First-principles data

| compound | space group | case | functional | remark | maximum zone-center phonon frequency (no LO-TO splitting) [cm⁻¹] |
|---|---|---|---|---|---|
| NaLiBe2Sb2 | P-3m1 | +1.2% uniaxial strain along [11-20] | PET-OMAD-S (machine-learned potential) | without LO-TO splitting | 464 |
| TaNb3AsBi3 | Pmm2, no. 25 | - | PET-OMat-S (machine-learned potential) | without LO-TO splitting | 233 |
| In2MgSr | Fm-3m, no. 225 | - | GGA-PBEsol | without LO-TO splitting | 150 |
| RhScSi | P-62m, no. 189 | - | GGA-PBEsol | without LO-TO splitting | 393 |
| Zn3Pb2Se3Te2 | R3m, no. 160 | - | r²SCAN | without LO-TO splitting | 201 |
| Ge2As2Te5 | P-3m1, no. 164 | -0.8% (10-10) biaxial strain | rVV10 | without LO-TO splitting | 177 |
| PtZrTiSe6 | P312, no. 149 | - | r2SCAN+rVV10 | without LO-TO splitting | 260 |
| Al3P2As | P3m1, no. 156 | at 2 gigapascals | r²SCAN | without LO-TO splitting | 456 |
| CrS2 | Pa-3, no. 205 | - | GGA-PBEsol | without LO-TO splitting | 348 |
| CaGe2Br6 | R-3m | - | rVV10 | without LO-TO splitting | 251 |
| CdCuCsS2 | Cmme, no. 67 | - | r²SCAN | without LO-TO splitting | 392 |
| Pd2LaSi | R-3m, no. 166 | - | r²SCAN | without LO-TO splitting | 297 |
| Al2MnCr3 | P4mm, no. 99 | - | MACE-MPA-0 (machine-learned potential) | without LO-TO splitting | 334 |
| ordered MgSe0.5Te0.5 | R3m, no. 160 | - | r²SCAN | without LO-TO splitting | 303 |
| AgPd7 | Fm-3m, no. 225 | - | HSE12s | without LO-TO splitting | 223 |
| arsenopyrite-type FeAsTe | - | ε_[010] = -3%, uniaxial | PET-OMat-S (machine-learned potential) | without LO-TO splitting | 323 |
| Ba2N | P4/nmm | - | PET-MAD-S 1.6 (machine-learned potential) | without LO-TO splitting | 507 |
| TiSc2N | Immm, no. 71 | in the Sc2ZrN lattice | r²SCAN | without LO-TO splitting | 516 |
| Cu2CdSiSe4 | Pmn21 | +2% uniaxial strain along [100], other dimensions held | PET-OMat-S (machine-learned potential) | without LO-TO splitting | 383 |
| Pb5SnTe6 | P-3m1 | - | GGA-PBEsol | without LO-TO splitting | 126 |
| Na2InAlSeS3 | P1 | - | GGA-PBEsol | without LO-TO splitting | 442 |
| In2SbP | P-4m2 | - | r²SCAN | without LO-TO splitting | 279 |
| LaZn2As2 | P-3m1, no. 164 | - | HSE | without LO-TO splitting | 198 |
| ordered Sn0.5Si0.5PbO4 | Cmmm, no. 65 | - | PET-OMAD-S (machine-learned potential) | without LO-TO splitting | 712 |